Relaxed structures from a DFT study of Nb on Si's site at the Si core of the 90° Shockley partial in SiC (F-43m)

They can include metastable forms and reference structures, such as a clean host or a free molecule. Learned potentials proposed many of the starting structures, and made any amorphous part.

The defect in the dipole's cell (C288NbSi287, net moment 1 μB), relaxed in r2SCAN:
576
Lattice="15.0888 -15.1411 0.0158 16.9147 15.1411 -0.0209 0 0 12.3218" pbc="T T T"
Si 17.458 -12.287 0.011
C 12.055 -10.413 0.011
Si 13.837 -9.778 0.01
C 8.442 -7.88 0.018
C 13.824 -7.882 0.008
Si 15.609 -7.255 0.006
C 15.647 -5.364 0.006
C 20.927 -5.383 0.006
Si 22.699 -4.787 0.022
Si 6.596 -4.692 0.012
Si 17.434 -4.735 0.003
C 22.752 -2.901 0.024
C 27.839 -2.916 0.007
C 6.516 -2.8 0.008
C 17.543 -2.846 0
Si 2.846 -2.2 0.003
C 2.607 -0.311 0.029
C 14.312 -0.311 -0.003
Si 0.805 0.321 0.003
Si 6.05 0.356 0.017
C 16.287 2.213 -0.004
C 27.268 2.159 0.006
Si 18.086 2.843 -0.007
Si 29.043 2.831 -0.006
Si 12.833 2.903 -0.002
C 18.156 4.734 0
C 23.55 4.683 0.029
C 12.869 4.768 0.004
Si 25.352 5.333 0.005
Si 14.631 5.379 0.002
Si 19.952 5.354 0.005
C 9.338 7.243 -0.004
C 14.633 7.256 0.005
C 19.964 7.253 0.003
Si 11.102 7.853 0.019
Si 16.396 7.887 -0.001
Si 21.754 7.887 0.008
C 11.078 9.716 0.047
C 16.354 9.773 -0.005
C 21.725 9.79 -0.002
Si 12.822 10.356 0.005
Si 18.116 10.407 -0.009
Si 14.463 12.908 -0.018
Si 10.937 0.505 0.131
Si 23.546 2.757 0.065
Si 24.521 -2.323 0.17
C 25.055 -0.5 0.606
Si 8.843 0.528 1.156
C 9.464 -2.713 1.338
C 26.589 -0.493 1.316
C 13.051 -12.935 1.547
C 14.738 -10.406 1.549
C 20.033 -10.374 1.531
Si 16.507 -9.773 1.547
C 11.13 -7.883 1.548
C 16.492 -7.886 1.545
C 21.775 -7.884 1.537
Si 12.93 -7.25 1.549
Si 18.262 -7.253 1.544
Si 23.545 -7.294 1.549
C 18.293 -5.371 1.543
C 12.967 -5.348 1.548
Si 20.067 -4.755 1.545
Si 14.774 -4.728 1.546
Si 9.37 -4.648 1.513
C 20.151 -2.87 1.54
C 3.77 -2.826 1.539
C 14.885 -2.834 1.547
Si 16.702 -2.204 1.539
Si 11.362 -2.133 1.516
C 22.174 -0.382 1.489
C 16.945 -0.317 1.525
Si 18.768 0.311 1.498
Si 30.17 0.312 1.511
C 3.261 2.224 1.533
C 13.662 2.228 1.539
C 18.966 2.199 1.528
C 8.46 2.332 1.457
Si 20.799 2.804 1.533
Si 4.986 2.895 1.517
Si 15.436 2.854 1.539
Si 10.214 2.958 1.523
C 15.499 4.739 1.542
C 20.848 4.708 1.543
C 26.244 4.669 1.54
C 10.223 4.803 1.536
Si 6.697 5.4 1.506
Si 11.993 5.387 1.544
Si 17.276 5.367 1.54
C 17.285 7.257 1.541
Si 13.746 7.875 1.547
Si 19.063 7.885 1.541
C 13.708 9.751 1.548
C 19.024 9.779 1.535
Si 15.455 10.395 1.536
Si 20.799 10.419 1.534
C 15.36 12.28 1.523
Si 17.096 12.929 1.522
C 16.882 14.821 1.518
Si 14.814 -12.296 1.55
Si 11.132 -9.801 1.553
Si 7.544 -7.229 1.559
C 23.54 -5.446 1.559
C 7.542 -5.293 1.55
Si 25.289 -4.838 1.625
Si 21.925 -2.273 1.554
Si 26.961 -2.329 1.555
Si 5.538 -2.168 1.56
C 5.324 -0.273 1.607
C 11.791 -0.284 1.578
Si 3.472 0.338 1.563
Si 13.528 0.337 1.553
Si 26.269 2.729 1.552
Si 22.655 5.328 1.567
C 11.988 7.247 1.556
C 22.664 7.25 1.55
C 25.26 -2.995 1.715
C 24.385 2.108 1.657
Si 23.921 0.233 1.869
C 9.216 -0.163 2.891
Nb 8.456 -2.104 3.034
C 29.275 -0.336 3.011
Si 21.344 0.268 3.019
Si 27.4 0.266 2.964
Si 7.584 2.944 3.01
C 7.581 4.799 3.041
C 15.714 -12.928 3.089
Si 17.465 -12.289 3.092
C 12.051 -10.421 3.089
C 17.396 -10.405 3.086
Si 13.834 -9.781 3.088
Si 19.151 -9.765 3.08
C 8.442 -7.881 3.097
C 13.824 -7.885 3.086
C 19.132 -7.892 3.082
Si 15.608 -7.256 3.085
Si 20.895 -7.276 3.079
Si 10.237 -7.227 3.085
C 15.647 -5.366 3.084
C 20.903 -5.418 3.084
C 10.26 -5.292 3.073
Si 22.668 -4.846 3.092
Si 6.598 -4.682 3.098
Si 12.084 -4.696 3.087
Si 17.433 -4.736 3.083
C 22.676 -3.02 3.089
C 27.843 -2.903 3.102
C 6.415 -2.773 3.102
C 12.168 -2.796 3.095
C 17.539 -2.848 3.08
Si 2.841 -2.205 3.09
Si 14.033 -2.186 3.09
Si 19.329 -2.224 3.077
C 2.616 -0.312 3.087
C 14.312 -0.303 3.111
C 19.551 -0.336 3.056
Si 0.817 0.321 3.071
Si 16.116 0.325 3.085
Si 10.943 0.399 3.086
C 16.293 2.212 3.078
C 21.662 2.156 3.096
C 27.243 2.165 3.065
C 5.832 2.33 3.065
C 11.052 2.275 3.059
Si 18.092 2.839 3.073
Si 29.032 2.82 3.061
Si 12.814 2.876 3.076
C 18.158 4.731 3.078
C 23.547 4.682 3.129
C 12.857 4.75 3.083
Si 25.353 5.33 3.087
Si 9.343 5.401 3.072
Si 14.625 5.37 3.082
Si 19.953 5.351 3.083
C 14.628 7.249 3.085
C 9.337 7.253 3.082
C 19.964 7.25 3.081
Si 11.105 7.848 3.102
Si 16.393 7.882 3.081
Si 21.754 7.886 3.086
C 11.087 9.7 3.129
C 16.35 9.769 3.077
C 21.723 9.791 3.078
Si 12.822 10.359 3.094
Si 18.112 10.402 3.074
C 18.005 12.292 3.065
Si 14.458 12.917 3.056
Si 6.027 0.468 3.207
Si 23.535 2.758 3.186
Si 24.356 -2.348 3.267
C 23.845 -0.514 3.731
Si 8.135 0.508 4.24
C 22.307 -0.503 4.405
C 26.732 -0.38 4.548
C 8.446 2.324 4.547
C 13.037 -12.938 4.622
Si 14.808 -12.301 4.627
C 14.734 -10.41 4.628
C 20.032 -10.371 4.627
Si 11.15 -9.779 4.63
Si 16.504 -9.776 4.626
C 11.14 -7.871 4.624
C 16.489 -7.889 4.625
C 21.777 -7.883 4.62
Si 18.259 -7.258 4.622
Si 23.545 -7.284 4.637
Si 7.542 -7.233 4.64
Si 12.935 -7.246 4.625
C 18.288 -5.378 4.623
C 23.542 -5.429 4.644
C 7.543 -5.302 4.635
C 12.973 -5.348 4.622
Si 20.061 -4.768 4.622
Si 9.373 -4.665 4.632
Si 14.777 -4.728 4.624
C 20.137 -2.894 4.62
C 3.752 -2.844 4.643
C 14.891 -2.839 4.624
Si 21.907 -2.329 4.611
Si 26.956 -2.272 4.632
Si 5.503 -2.171 4.641
Si 16.704 -2.204 4.621
C 16.948 -0.319 4.622
Si 3.417 0.331 4.644
Si 18.749 0.314 4.603
Si 30.149 0.309 4.571
C 3.256 2.224 4.62
C 13.65 2.228 4.622
C 18.954 2.204 4.617
Si 15.433 2.849 4.618
Si 20.779 2.818 4.622
Si 26.34 2.808 4.638
Si 4.984 2.899 4.615
Si 10.206 2.908 4.596
C 15.496 4.736 4.622
C 20.84 4.718 4.628
C 26.28 4.713 4.622
C 10.217 4.772 4.608
Si 6.699 5.397 4.591
Si 11.987 5.375 4.625
Si 17.275 5.363 4.62
C 11.985 7.239 4.638
C 17.284 7.253 4.621
C 22.661 7.255 4.631
Si 13.745 7.869 4.627
Si 19.062 7.88 4.621
C 13.71 9.742 4.628
C 19.019 9.771 4.616
Si 15.455 10.396 4.617
Si 20.792 10.41 4.619
C 15.359 12.285 4.603
Si 17.097 12.93 4.604
C 16.883 14.823 4.584
Si 25.298 -4.826 4.684
C 25.275 -2.974 4.74
C 9.462 -2.746 4.735
Si 11.321 -2.141 4.663
C 5.164 -0.295 4.677
C 11.607 -0.256 4.697
Si 13.459 0.346 4.651
C 24.558 2.142 4.741
Si 22.648 5.339 4.65
Si 24.988 0.259 4.954
C 7.831 -0.281 5.965
Si 21.517 0.259 6.049
Si 8.316 -2.133 6.138
C 19.639 -0.339 6.103
C 29.357 -0.339 6.127
Si 27.565 0.264 6.082
C 21.693 2.157 6.138
C 5.877 2.251 6.141
Si 7.591 2.933 6.099
C 7.579 4.789 6.126
Si 9.344 5.388 6.147
Si 14.463 12.908 6.145
C 15.708 -12.927 6.17
Si 17.459 -12.288 6.17
C 12.054 -10.414 6.171
C 17.395 -10.4 6.167
Si 13.837 -9.778 6.17
Si 19.149 -9.748 6.16
C 8.442 -7.883 6.18
C 13.824 -7.882 6.167
C 19.137 -7.873 6.162
Si 15.609 -7.255 6.166
Si 20.906 -7.257 6.16
Si 10.242 -7.245 6.169
C 15.646 -5.364 6.166
C 20.927 -5.383 6.166
C 10.274 -5.339 6.161
Si 22.699 -4.787 6.183
Si 6.595 -4.696 6.175
Si 12.093 -4.714 6.165
Si 17.434 -4.736 6.164
C 22.752 -2.902 6.184
C 27.839 -2.917 6.169
C 6.512 -2.804 6.169
C 12.213 -2.82 6.169
C 17.543 -2.846 6.161
Si 2.846 -2.2 6.182
Si 14.047 -2.196 6.168
Si 19.34 -2.222 6.153
C 2.611 -0.31 6.192
C 14.309 -0.312 6.168
Si 0.807 0.321 6.164
Si 16.104 0.324 6.154
Si 6.052 0.355 6.174
C 16.286 2.212 6.16
C 27.268 2.159 6.167
C 11.078 2.351 6.153
Si 18.085 2.842 6.156
Si 23.546 2.756 6.227
Si 29.043 2.83 6.155
Si 12.831 2.902 6.16
C 18.155 4.733 6.162
C 23.55 4.682 6.191
C 12.869 4.767 6.166
Si 25.352 5.331 6.167
Si 14.631 5.379 6.163
Si 19.951 5.354 6.166
C 9.338 7.242 6.158
C 14.633 7.255 6.167
C 19.964 7.252 6.164
Si 11.102 7.853 6.18
Si 16.396 7.887 6.161
Si 21.753 7.886 6.169
C 11.078 9.715 6.208
C 16.354 9.773 6.158
C 21.723 9.788 6.158
Si 12.822 10.356 6.167
Si 18.115 10.406 6.156
C 18.008 12.296 6.153
Si 24.521 -2.324 6.331
Si 10.926 0.506 6.297
C 25.055 -0.5 6.766
Si 8.821 0.51 7.327
C 26.588 -0.493 7.477
C 9.41 -2.737 7.631
C 8.453 2.322 7.625
C 13.052 -12.935 7.708
Si 14.814 -12.296 7.711
C 14.739 -10.406 7.709
C 20.032 -10.37 7.689
Si 11.133 -9.805 7.714
Si 16.507 -9.773 7.707
C 11.132 -7.89 7.711
C 16.492 -7.886 7.706
C 21.775 -7.883 7.697
Si 12.931 -7.254 7.71
Si 18.262 -7.254 7.704
Si 23.545 -7.294 7.71
Si 7.544 -7.231 7.721
C 12.969 -5.352 7.71
C 18.293 -5.371 7.704
C 23.54 -5.446 7.72
C 7.547 -5.297 7.71
Si 20.067 -4.755 7.706
Si 9.367 -4.665 7.676
Si 14.775 -4.73 7.708
C 20.152 -2.871 7.7
C 3.813 -2.814 7.719
C 14.889 -2.837 7.711
Si 21.925 -2.273 7.714
Si 26.961 -2.329 7.716
Si 16.704 -2.205 7.701
Si 5.599 -2.146 7.732
Si 11.345 -2.15 7.69
C 22.174 -0.382 7.65
C 11.763 -0.297 7.75
C 16.946 -0.319 7.688
Si 3.478 0.341 7.723
Si 13.508 0.33 7.72
Si 18.768 0.31 7.66
Si 30.17 0.312 7.672
C 3.261 2.227 7.693
C 13.653 2.221 7.702
C 18.966 2.199 7.689
Si 26.27 2.728 7.714
Si 20.799 2.804 7.695
Si 4.984 2.9 7.675
Si 15.43 2.851 7.701
Si 10.204 2.95 7.684
C 15.497 4.737 7.703
C 20.848 4.709 7.704
C 26.245 4.667 7.701
C 10.221 4.798 7.698
Si 22.655 5.329 7.729
Si 6.697 5.401 7.666
Si 11.99 5.382 7.705
Si 17.276 5.368 7.702
C 11.987 7.244 7.717
C 17.288 7.259 7.702
C 22.666 7.253 7.711
Si 13.745 7.873 7.708
Si 19.068 7.89 7.702
C 13.708 9.749 7.71
C 19.034 9.786 7.698
Si 15.455 10.395 7.699
Si 20.814 10.43 7.698
C 15.36 12.28 7.687
Si 17.096 12.93 7.688
C 16.883 14.821 7.679
Si 25.288 -4.838 7.786
C 5.335 -0.259 7.772
C 24.386 2.108 7.818
C 25.26 -2.995 7.875
Si 23.921 0.232 8.03
C 9.095 -0.273 9.055
Si 27.399 0.265 9.125
C 15.715 -12.927 9.25
C 17.396 -10.404 9.247
Si 13.835 -9.783 9.249
Si 19.15 -9.763 9.241
C 13.825 -7.887 9.248
C 19.132 -7.891 9.243
Si 15.609 -7.258 9.246
Si 20.895 -7.275 9.24
Si 10.238 -7.232 9.247
C 15.648 -5.368 9.245
C 20.903 -5.418 9.245
C 10.259 -5.305 9.235
Si 12.083 -4.705 9.249
Si 17.434 -4.737 9.244
C 17.542 -2.85 9.241
Si 19.33 -2.225 9.238
Si 8.598 -2.103 9.183
C 2.62 -0.308 9.247
C 19.553 -0.336 9.217
C 29.274 -0.335 9.172
Si 0.819 0.322 9.231
Si 16.113 0.324 9.246
Si 21.345 0.268 9.18
C 11.019 2.24 9.219
C 16.291 2.212 9.238
C 27.243 2.164 9.226
C 5.825 2.35 9.227
Si 18.092 2.841 9.234
Si 29.033 2.819 9.222
Si 7.58 2.95 9.172
Si 12.794 2.856 9.236
C 12.847 4.736 9.244
C 18.161 4.735 9.239
C 7.58 4.803 9.201
Si 25.353 5.329 9.248
Si 9.342 5.401 9.233
Si 14.619 5.363 9.243
Si 19.958 5.358 9.244
C 14.627 7.245 9.246
C 9.336 7.253 9.243
C 19.975 7.264 9.241
Si 16.393 7.882 9.242
Si 21.77 7.906 9.247
C 16.354 9.77 9.238
C 21.758 9.83 9.238
Si 18.118 10.406 9.235
C 18.016 12.295 9.226
Si 14.456 12.917 9.217
Si 17.465 -12.288 9.253
C 12.052 -10.423 9.251
C 8.442 -7.883 9.259
Si 22.668 -4.846 9.253
Si 6.649 -4.637 9.256
C 22.675 -3.02 9.25
C 27.841 -2.903 9.263
C 12.171 -2.805 9.257
C 6.639 -2.669 9.254
Si 2.858 -2.199 9.25
Si 14.032 -2.191 9.251
C 14.305 -0.307 9.271
Si 10.87 0.35 9.251
C 21.662 2.157 9.257
Si 23.535 2.758 9.347
C 23.547 4.682 9.29
Si 11.105 7.848 9.263
C 11.087 9.7 9.29
Si 12.821 10.359 9.255
Si 24.355 -2.348 9.428
Si 6.013 0.499 9.375
C 23.846 -0.514 9.892
Si 8.108 0.517 10.409
C 22.307 -0.502 10.566
C 26.732 -0.38 10.709
Si 30.149 0.31 10.731
C 8.441 2.325 10.707
C 16.883 14.824 10.744
C 13.037 -12.938 10.784
Si 14.808 -12.301 10.789
C 14.735 -10.41 10.79
C 20.03 -10.366 10.79
Si 11.15 -9.781 10.791
Si 16.505 -9.776 10.788
C 11.141 -7.874 10.786
C 16.489 -7.889 10.787
C 21.777 -7.88 10.781
Si 18.26 -7.258 10.784
Si 23.545 -7.283 10.798
Si 7.543 -7.231 10.799
Si 12.936 -7.248 10.787
C 12.974 -5.351 10.784
C 18.288 -5.378 10.785
C 23.542 -5.429 10.805
C 7.547 -5.299 10.795
Si 20.061 -4.768 10.784
Si 25.298 -4.826 10.844
Si 9.363 -4.663 10.782
Si 14.778 -4.73 10.785
C 20.138 -2.894 10.782
C 3.796 -2.832 10.784
C 14.895 -2.841 10.782
C 9.402 -2.736 10.759
Si 21.907 -2.329 10.773
Si 26.955 -2.272 10.793
Si 11.301 -2.152 10.809
Si 16.706 -2.205 10.78
Si 5.565 -2.146 10.788
C 5.161 -0.283 10.841
C 16.949 -0.319 10.779
Si 3.416 0.333 10.807
Si 13.448 0.341 10.805
Si 18.749 0.314 10.762
C 3.254 2.227 10.783
C 13.642 2.223 10.78
C 18.954 2.205 10.777
Si 15.429 2.848 10.777
Si 20.779 2.819 10.782
Si 26.34 2.808 10.799
Si 4.98 2.906 10.78
Si 10.198 2.905 10.757
C 15.495 4.735 10.782
C 20.841 4.72 10.788
C 26.28 4.712 10.784
C 10.216 4.769 10.769
Si 22.648 5.341 10.81
Si 6.698 5.401 10.752
Si 11.984 5.372 10.786
Si 17.276 5.365 10.78
C 11.985 7.237 10.798
C 17.287 7.255 10.781
C 22.663 7.26 10.792
Si 13.744 7.867 10.787
Si 19.067 7.886 10.781
C 13.71 9.742 10.788
C 19.031 9.779 10.775
Si 15.455 10.396 10.776
Si 20.809 10.421 10.775
C 15.359 12.286 10.761
Si 17.097 12.931 10.76
C 25.275 -2.974 10.901
C 11.586 -0.268 10.85
C 24.559 2.142 10.902
Si 24.988 0.259 11.115
C 7.831 -0.271 12.125
Si 8.318 -2.121 12.213
Si 21.517 0.259 12.209
Si 27.565 0.264 12.243
C 15.708 -12.927 12.331
C 17.395 -10.4 12.329
Si 19.149 -9.747 12.324
C 19.137 -7.873 12.325
Si 20.906 -7.256 12.322
Si 10.241 -7.239 12.326
C 10.271 -5.327 12.312
Si 12.092 -4.711 12.324
C 12.212 -2.817 12.315
Si 14.047 -2.194 12.32
Si 19.34 -2.222 12.314
C 19.64 -0.339 12.263
C 29.357 -0.339 12.287
Si 16.106 0.324 12.31
C 21.693 2.157 12.298
C 5.877 2.252 12.305
C 11.08 2.352 12.311
Si 7.59 2.939 12.258
C 7.578 4.793 12.286
Si 9.344 5.39 12.307
C 18.009 12.296 12.301
